{"formula": "CaV(AsO4)2", "sg": "C2/m", "xc": "r2SCAN+U", "formation enthalpy [eV atom⁻¹]": -2.10}
{"formula": "FeGe", "sg": "#62", "xc": "r2SCAN meta-GGA", "color coordinate L*": 77, "a* value": 1, "CIELAB b*": 3, "C*": 3}
{"formula": "SrLa3Ni2O8", "sg": "Amm2", "xc": "r2SCAN+U shifted to the HSE06 gap", "theoretical optical absorption onset relative to E_g [eV]": 0.19, "direct absorption onset at α = 10 μm⁻¹ [eV]": 1.57, "absorption coefficient at 589 nm from direct transitions [per μm]": 19, "ideal PCE at 0.5 μm absorber thickness (direct transitions only) [%]": 26.2}
{"formula": "NaNpCl6", "sg": "#12", "xc": "r2SCAN+rVV10", "formation enthalpy [eV atom⁻¹]": -1.93}
{"formula": "Co2(OH)3Cl", "sg": "#12", "xc": "r2SCAN+U", "hole effective mass along b [m_0]": 1.4, "hole effective mass at 4 degrees from the crystallographic a direction [m_0]": 3.0, "effective mass of holes at 4° to the ab-plane normal [m_0]": 3.8}
{"formula": "Nb6CoRu", "sg": "#200", "xc": "r2SCAN meta-GGA", "density of states at the Fermi energy [per eV per atom]": 0.69}
{"formula": "Ni2PtAl3", "sg": "#123", "xc": "r2SCAN meta-GGA", "small-sphere absorption in water over the 400–700 nm range [μm²/μm³]": 21, "small-sphere absorption in water over the 700–1350 nm range [μm²/μm³]": 7.9}
{"formula": "CaPd2Al2", "sg": "#139", "xc": "r2SCAN meta-GGA", "Fermi-level DOS projected onto Ca 3d orbitals (per eV per Ca atom)": 0.38, "Fermi-level DOS projected onto Pd 4d orbitals (per eV per Pd atom)": 0.18, "Fermi-level DOS projected onto Al 3p orbitals (per eV per Al atom)": 0.44}
{"formula": "Cs3InAs2", "sg": "#72", "xc": "r2SCAN+rVV10", "E_hull [meV atom⁻¹]": 3, "cohesive energy (E_coh) [eV atom⁻¹]": 2.48, "ρ [g cm⁻³]": 4.66}
{"formula": "Ca3In2Ge3O12", "sg": "#230", "xc": "r2SCAN meta-GGA", "electric field gradient (EFG) V_zz at oxygen nuclei [×10²¹ V/m²]": 9.81, "EFG asymmetry (O)": 0.42, "absolute value of the nuclear quadrupole coupling constant of oxygen [MHz]": 6.07, "highest-frequency O NQR line [MHz]": 1.77}
{"formula": "Y4PdCu3", "sg": "Pmm2", "xc": "r2SCAN meta-GGA", "bulk modulus K [GPa]": 75}
{"formula": "MgSc6S8", "sg": "#225", "xc": "r2SCAN meta-GGA", "bulk modulus K [GPa]": 94}
{"formula": "Hf3ZrAl8", "sg": "#156", "xc": "r2SCAN meta-GGA", "electric field gradient (EFG) V_zz at zirconium nuclei [×10²¹ V/m²]": -1.18, "EFG asymmetry (Zr)": 0.00, "absolute value of the nuclear quadrupole coupling constant of zirconium [MHz]": 5.01, "highest-frequency Zr NQR line [MHz]": 1.50}
{"formula": "RuCu3Zn4", "sg": "P4/mmm", "xc": "r2SCAN meta-GGA", "remark": "metallic, and in good metals electrons carry most of the heat", "Pugh's ductility index (B/G)": 3.17, "longitudinal sound velocity [km/s]": 4.85, "transverse speed of sound [km/s]": 2.29, "Debye sound velocity v_D [km/s]": 2.57, "Debye temperature [K]": 328, "lower limit of lattice thermal conductivity [W/m-K]": 0.96}
{"formula": "HfZr2IrAg2Al3", "sg": "Amm2", "xc": "r2SCAN meta-GGA", "first-neighbor distance r(Ag–Al) [Å]": 2.61, "first-neighbor distance r(Ir–Al) [Å]": 2.62, "first-neighbor distance r(Hf–Ir) [Å]": 2.68, "first-neighbor distance r(Zr–Ir) [Å]": 2.74}
{"formula": "Y3Sc", "sg": "#44", "xc": "r2SCAN meta-GGA", "reflectance dip wavelength [nm]": 720, "reflectance at the dip [%]": 51}
{"formula": "V4O3F9", "sg": "#1", "xc": "r2SCAN+U", "electron effective mass [m_0]": 9.00}
{"formula": "MgAg5Zn6", "sg": "#71", "xc": "r2SCAN meta-GGA", "average volume per atom [Å^3/atom]": 15.7}
{"formula": "Ti3AlO", "sg": "#63", "xc": "r2SCAN meta-GGA", "first-neighbor distance r(Ti–O) [Å]": 2.07, "first-neighbor distance r(Ti–Al) [Å]": 2.68}
{"formula": "Sr2NiPtO6", "sg": "#14", "xc": "r2SCAN+U", "magnitude of the Ni spin magnetic moment with spin-orbit coupling [μ_B]": 1.71, "magnitude of the Pt spin magnetic moment with spin-orbit coupling [μ_B]": 0.51, "magnitude of the O spin magnetic moment with spin-orbit coupling [μ_B]": 0.17, "total spin moment (SOC included) [μB per formula unit]": 3.57}
{"formula": "Ag3V4O12", "sg": "#1", "xc": "r2SCAN shifted to the HSE06 gap", "theoretical optical absorption onset relative to E_g [eV]": 0.00, "direct absorption onset at α = 10 μm⁻¹ [eV]": 0.86, "absorption coefficient at 589 nm from direct transitions [per μm]": 4.2, "ideal PCE at 0.5 μm absorber thickness (direct transitions only) [%]": 25.9}
{"formula": "KAgFe2I8", "sg": "P-3", "xc": "r2SCAN+U+rVV10", "K 3p PDOS per atom integrated over occupied states": 6.0, "barycentre of the filled part of the K 3p band referenced to the valence band edge E_v [eV]": -13.77, "Ag 4d PDOS per atom integrated over occupied states": 9.9, "barycentre of the filled part of the Ag 4d band referenced to the valence band edge E_v [eV]": -2.93, "Fe 3d PDOS per atom integrated over occupied states": 6.1, "barycentre of the filled part of the Fe 3d band referenced to the valence band edge E_v [eV]": -5.63}
{"formula": "C12H10Mn2N4O10", "sg": "#14", "xc": "r2SCAN+rVV10", "VB1–VB2 splitting in the spin channel of the VBM [eV]": 0.00}
{"formula": "Cu2Co(AsO4)2", "sg": "#2", "xc": "HSE06 hybrid DFT", "theoretical E_gap [eV]": 3.41}
{"formula": "Cs3SrMg2H9", "sg": "P-3m1", "xc": "r2SCAN shifted to the HSE06 gap", "refractive index n (λ → ∞)": 1.86, "high-frequency dielectric constant": 3.47, "RI at 589 nm": 1.92, "long-wavelength Δn": 0.002, "birefringence at 589 nm": 0.004, "Abbe number": 21}
{"formula": "wolframite-type MgWO4", "sg": "P2/c", "xc": "r2SCAN meta-GGA", "splitting of the top two valence bands [eV]": 0.00}
{"formula": "W2TeS3", "sg": "#187", "xc": "HSE06 hybrid DFT", "theoretical E_gap [eV]": 0.25}
{"formula": "TiNb5Mo6", "sg": "#71", "xc": "r2SCAN meta-GGA", "Ti 3d PDOS per atom integrated over occupied states": 2.8, "band center ε_3d − E_F of occupied Ti states [eV]": -1.36, "Nb 4d PDOS per atom integrated over occupied states": 4.2, "band center ε_4d − E_F of occupied Nb states [eV]": -2.07, "Mo 4d PDOS per atom integrated over occupied states": 5.3, "band center ε_4d − E_F of occupied Mo states [eV]": -1.92}
{"formula": "BSeS", "sg": "#2", "xc": "r2SCAN+rVV10", "single-crystal elastic constant C11 [GPa]": 21.2, "single-crystal elastic constant C12 [GPa]": 2.2, "single-crystal elastic constant C13 [GPa]": 18.4, "single-crystal elastic constant C22 [GPa]": 24.8, "single-crystal elastic constant C23 [GPa]": 1.8, "single-crystal elastic constant C33 [GPa]": 88.5}
{"formula": "SrAl2O4", "sg": "#62", "xc": "r2SCAN shifted to the HSE06 gap", "refractive index n along [100] at λ = 589 nm": 1.82, "refractive index for 589 nm light polarised parallel to the b-axis": 1.81, "index of refraction for c-polarized light (589 nm)": 1.80, "observed": "SrAl2O4 (P21): refractive index 1.663 (at 589 nm, greatest principal value), refractive index 1.649 (at 589 nm, least principal value)"}
{"formula": "V2Co3Ni3", "sg": "Pmmm", "xc": "r2SCAN meta-GGA", "logarithmic volume derivative of the magnetic moment": 3.70, "incompressibility K [GPa]": 198}
{"formula": "RbNaAgF6", "sg": "C2", "xc": "r2SCAN meta-GGA", "VB1–VB2 splitting in the spin channel of the VBM [eV]": 1.16, "energy offset to the valence-band maximum of the other spin channel [eV]": 1.01}